Calculations on F8NSb (space group P1) with r2SCAN+D4 yield a calculated E_gap of 3.20 eV.